Computed values

* a single Sn adatom on bare Si(100), with buckled dimers (p(2×2)): transition-state theory on HSE06//r²SCAN+rVV10 with r²SCAN+rVV10's prefactor (remark: the same calculation in r2SCAN+rVV10 missed its lab check on barriers; assumes that the spin changes freely along the path) single-path hopping rate in the most favorable direction at 25 °C 4e+06 s⁻¹, single-path hopping rate in the most favorable direction at 100 °C 5.8e+07 s⁻¹, single-path hopping rate in the most favorable direction at 250 °C 1.2e+09 s⁻¹, single-path hopping rate in the most favorable direction at 400 °C 6.6e+09 s⁻¹
* Pd/TiN(111) (Ti-terminated, clean), single adatom: transition-state theory on RPBE with rev-vdW-DF2's prefactor (remark: the same calculation in r2SCAN+rVV10 missed its lab check on barriers; the program warned about an electronic state; the slab's magnetism may be an artefact; only a scale, as the barrier is under 3 kT) single-path hopping rate in the most favorable direction at 250 °C 1.2e+11 s⁻¹, single-path hopping rate in the most favorable direction at 400 °C 2e+11 s⁻¹
* single Mo adatom on monolayer h-BN under 1.5% of biaxial tension: transition-state theory on rev-vdW-DF2 (remark: the same calculation in r2SCAN+rVV10 missed its lab check on barriers; a barrier under about 0.01 eV isn't resolved; the prefactor is assumed, and may be tenfold off; only a scale, as the barrier is under 3 kT) single-path hopping rate in the most favorable direction at 25 °C 5.5e+12 s⁻¹, single-path hopping rate in the most favorable direction at 100 °C 7.1e+12 s⁻¹, single-path hopping rate in the most favorable direction at 250 °C 1e+13 s⁻¹, single-path hopping rate in the most favorable direction at 400 °C 1.3e+13 s⁻¹
* lead adatom on molybdenum (110): transition-state theory on r²SCAN+rVV10 (remark: this method missed its lab check on barriers) single-path hopping rate in the most favorable direction at 25 °C 6.7e+06 s⁻¹, single-path hopping rate in the most favorable direction at 100 °C 7.7e+07 s⁻¹, single-path hopping rate in the most favorable direction at 250 °C 1.2e+09 s⁻¹, single-path hopping rate in the most favorable direction at 400 °C 5.8e+09 s⁻¹
* a single Ag adatom on hydroxylated α-Al2O3(0001), with 15.3 bridging OH per nm²: transition-state theory on HSE06//r²SCAN+rVV10 with r²SCAN+rVV10's prefactor (remark: the same calculation in r2SCAN+rVV10 missed its lab check on barriers) single-path hopping rate in the most favorable direction at 25 °C 7.6e+08 s⁻¹, single-path hopping rate in the most favorable direction at 100 °C 3e+09 s⁻¹, single-path hopping rate in the most favorable direction at 250 °C 1.4e+10 s⁻¹, single-path hopping rate in the most favorable direction at 400 °C 3.4e+10 s⁻¹
* adsorbed Ag monomer on compressively strained Cu(110) (1.5%, biaxial): transition-state theory on RPBE with r²SCAN+rVV10's prefactor (remark: not checked against measurements) single-path hopping rate in the most favorable direction at 25 °C 1.6e+08 s⁻¹, single-path hopping rate in the most favorable direction at 100 °C 1.1e+09 s⁻¹, single-path hopping rate in the most favorable direction at 250 °C 8.8e+09 s⁻¹, single-path hopping rate in the most favorable direction at 400 °C 2.9e+10 s⁻¹
* single cobalt adatom on Ta(110) whose surface layer is a quarter Mo: transition-state theory on RPBE with r²SCAN+rVV10's prefactor (remark: not checked against measurements; functionals disagree on its spin; the added element's arrangement is assumed) single-path hopping rate in the most favorable direction at 25 °C 57 s⁻¹, single-path hopping rate in the most favorable direction at 100 °C 8000 s⁻¹, single-path hopping rate in the most favorable direction at 250 °C 2.3e+06 s⁻¹, single-path hopping rate in the most favorable direction at 400 °C 5.1e+07 s⁻¹
* a single Ti adatom on Co(0001) under 1.5% of biaxial compression: transition-state theory on r²SCAN+rVV10 with RPBE's prefactor (remark: not checked against measurements; only a scale, as the barrier is under 3 kT) single-path hopping rate in the most favorable direction at 250 °C 3.1e+11 s⁻¹, single-path hopping rate in the most favorable direction at 400 °C 5e+11 s⁻¹
* fluorine adatom on vanadium (110): transition-state theory on RPBE with PBEsol's prefactor (remark: the same calculation in r2SCAN+rVV10 missed its lab check on barriers; the program warned about an electronic state; the slab's magnetism may be an artefact; only a scale, as the barrier is under 3 kT) single-path hopping rate in the most favorable direction at 400 °C 4.2e+11 s⁻¹
* adsorbed Au monomer on compressively strained Rh(111) (3%, biaxial): transition-state theory on RPBE with PBEsol's prefactor (remark: not checked against measurements) single-path hopping rate in the most favorable direction at 25 °C 2.6e+10 s⁻¹, single-path hopping rate in the most favorable direction at 100 °C 5.5e+10 s⁻¹
* single Co atom adsorbed on a pseudomorphic Ru bilayer on Ir(111): transition-state theory on PBEsol with r²SCAN+rVV10's prefactor (remark: not checked against measurements; the added element's arrangement is assumed) single-path hopping rate in the most favorable direction at 25 °C 2.3e+06 s⁻¹, single-path hopping rate in the most favorable direction at 100 °C 3.9e+07 s⁻¹, single-path hopping rate in the most favorable direction at 250 °C 1e+09 s⁻¹, single-path hopping rate in the most favorable direction at 400 °C 6.1e+09 s⁻¹
* bismuth adatom on platinum (111): transition-state theory on PBEsol with r²SCAN+rVV10's prefactor (remark: the same calculation in r2SCAN+rVV10 missed its lab check on barriers) single-path hopping rate in the most favorable direction at 25 °C 3.8e+08 s⁻¹, single-path hopping rate in the most favorable direction at 100 °C 2.1e+09 s⁻¹, single-path hopping rate in the most favorable direction at 250 °C 1.4e+10 s⁻¹, single-path hopping rate in the most favorable direction at 400 °C 4.1e+10 s⁻¹
* single molybdenum adatom on Al(111) whose surface layer is a quarter Mn: transition-state theory on PBEsol (remark: not checked against measurements; the adatom is metastable, as it's lower once it enters or rearranges the surface; a lower route may have been missed; the adatom is partly embedded, or the surface buckles under it; the added element's arrangement is assumed; the prefactor is assumed, and may be tenfold off) single-path hopping rate in the most favorable direction at 25 °C 2.4e-38 s⁻¹, single-path hopping rate in the most favorable direction at 100 °C 4.1e-28 s⁻¹, single-path hopping rate in the most favorable direction at 250 °C 2e-16 s⁻¹, single-path hopping rate in the most favorable direction at 400 °C 6.6e-10 s⁻¹
* single lead adatom on the bare NiSi(010) surface indexed in the Pnma setting with b as the smallest lattice parameter: transition-state theory on rev-vdW-DF2 with r²SCAN+rVV10's prefactor (remark: the same calculation in r2SCAN+rVV10 missed its lab check on barriers; the thin slab distorts; the surface is metastable, as it has a lower form) single-path hopping rate in the most favorable direction at 25 °C 4600 s⁻¹, single-path hopping rate in the most favorable direction at 100 °C 240000 s⁻¹, single-path hopping rate in the most favorable direction at 250 °C 2.1e+07 s⁻¹, single-path hopping rate in the most favorable direction at 400 °C 2.6e+08 s⁻¹
* a single Al adatom on W(110) under 3% of biaxial tension: transition-state theory on r²SCAN+rVV10 (remark: not checked against measurements) single-path hopping rate in the most favorable direction at 25 °C 150 s⁻¹, single-path hopping rate in the most favorable direction at 100 °C 19000 s⁻¹, single-path hopping rate in the most favorable direction at 250 °C 4.9e+06 s⁻¹, single-path hopping rate in the most favorable direction at 400 °C 1.1e+08 s⁻¹
* lead adatom on iron (100): transition-state theory on r²SCAN+rVV10 with RPBE's prefactor (remark: this method missed its lab check on barriers) single-path hopping rate in the most favorable direction at 25 °C 0.29 s⁻¹, single-path hopping rate in the most favorable direction at 100 °C 120 s⁻¹, single-path hopping rate in the most favorable direction at 250 °C 110000 s⁻¹, single-path hopping rate in the most favorable direction at 400 °C 4.8e+06 s⁻¹
* isolated Ag adatom on Au(111) under 3% biaxial tensile strain: transition-state theory on PBEsol with r²SCAN+rVV10's prefactor (remark: not checked against measurements; only a scale, as the barrier is under 3 kT) single-path hopping rate in the most favorable direction at 250 °C 1.6e+11 s⁻¹, single-path hopping rate in the most favorable direction at 400 °C 2.8e+11 s⁻¹
* a single Au adatom on Ru(10-10): transition-state theory on r²SCAN+rVV10 with PBEsol's prefactor (remark: this method missed its lab check on barriers; the slab's magnetism may be an artefact) single-path hopping rate in the most favorable direction at 25 °C 6.4e+08 s⁻¹, single-path hopping rate in the most favorable direction at 100 °C 3.6e+09 s⁻¹, single-path hopping rate in the most favorable direction at 250 °C 2.5e+10 s⁻¹, single-path hopping rate in the most favorable direction at 400 °C 7.4e+10 s⁻¹
* a single In adatom on Os(0001): transition-state theory on RPBE with r²SCAN+rVV10's prefactor (remark: the same calculation in r2SCAN+rVV10 missed its lab check on barriers; only a scale, as the barrier is under 3 kT) single-path hopping rate in the most favorable direction at 25 °C 2e+11 s⁻¹, single-path hopping rate in the most favorable direction at 100 °C 2.9e+11 s⁻¹, single-path hopping rate in the most favorable direction at 250 °C 4.6e+11 s⁻¹, single-path hopping rate in the most favorable direction at 400 °C 5.8e+11 s⁻¹
* a single Re adatom on bare MgO(100): transition-state theory on HSE06//r²SCAN+rVV10 with r²SCAN+rVV10's prefactor (remark: the same calculation in r2SCAN+rVV10 missed its lab check on barriers; assumes that the spin changes freely along the path) single-path hopping rate in the most favorable direction at 25 °C 1.2e+07 s⁻¹, single-path hopping rate in the most favorable direction at 100 °C 1.5e+08 s⁻¹, single-path hopping rate in the most favorable direction at 250 °C 2.7e+09 s⁻¹, single-path hopping rate in the most favorable direction at 400 °C 1.3e+10 s⁻¹
* Pt/ML-WS2 (single adatom) at 1.5% biaxial tension: transition-state theory on r²SCAN+rVV10 (remark: this method missed its lab check on barriers) single-path hopping rate in the most favorable direction at 25 °C 78 s⁻¹, single-path hopping rate in the most favorable direction at 100 °C 12000 s⁻¹, single-path hopping rate in the most favorable direction at 250 °C 3.7e+06 s⁻¹, single-path hopping rate in the most favorable direction at 400 °C 8.8e+07 s⁻¹
* phosphorus adatom on rhenium (0001): transition-state theory on RPBE with r²SCAN+rVV10's prefactor (remark: the same calculation in r2SCAN+rVV10 missed its lab check on barriers) single-path hopping rate in the most favorable direction at 25 °C 2e+09 s⁻¹, single-path hopping rate in the most favorable direction at 100 °C 9.3e+09 s⁻¹, single-path hopping rate in the most favorable direction at 250 °C 5.4e+10 s⁻¹, single-path hopping rate in the most favorable direction at 400 °C 1.4e+11 s⁻¹
* individual Ga atom on an uncovered GaAs(110) substrate: transition-state theory on r²SCAN+rVV10 (remark: this method missed its lab check on barriers) single-path hopping rate in the most favorable direction at 25 °C 6.1e+09 s⁻¹, single-path hopping rate in the most favorable direction at 100 °C 1.9e+10 s⁻¹, single-path hopping rate in the most favorable direction at 250 °C 6.8e+10 s⁻¹
* Bi_1 on monolayer MoSe2: transition-state theory on r²SCAN+rVV10 (remark: this method missed its lab check on barriers; only a scale, as the barrier is under 3 kT) single-path hopping rate in the most favorable direction at 25 °C 1.9e+11 s⁻¹, single-path hopping rate in the most favorable direction at 100 °C 2.3e+11 s⁻¹, single-path hopping rate in the most favorable direction at 250 °C 2.8e+11 s⁻¹, single-path hopping rate in the most favorable direction at 400 °C 3.2e+11 s⁻¹